DFT results

AlN (aluminum nitride), nearest-neighbor Li_Al–S_N pair, charge +2, spin 3/2, about C3v symmetry, nucleus: Al with 3 N at 1.85 to 1.86 Å and 1 S at 2.27 Å, 3.21 Å from the atom with the most spin, mean of 3 alike by DD-PBE0 on HSE06 geometries (remark: the ground state is unsure) => aluminum-27 nuclear quadrupole coupling eQV_zz/h 13.3 MHz, spin density integrated over the atom's Voronoi cell 0.010 electrons